Simulation summary

Crystal	Case	Theory	Remark	d(Al–O) of the new bond in the product [Å]
amorphous SiO2 surface with an OH density of 4.1 nm⁻²	reaction O-H* + AlCl3 → O-AlCl2* + HCl, slab cell with a surface area of 1.45 nm²	r2SCAN+rVV10	one patch of a glass that a learned potential made; the slab has a lower form	1.74
hydroxylated monoclinic HfO2(-111), with 2.3 terminal OH and 2.3 bridging OH per nm²	reaction O-H* + AlMe2(OiPr) → O-AlMe(OiPr)* + CH4 (first ligand exchange), lateral cell size 1.31 nm²	r2SCAN+rVV10	-	1.82
TiN(111), with a full layer of O in the places of the next N, and H on one O in three	reaction O-H* + AlMe2(OiPr) → O-AlMe2* + iPrOH (AlMe2(OiPr) = isopropoxodimethylaluminium), 0.93 nm² cell	r2SCAN+rVV10	-	1.74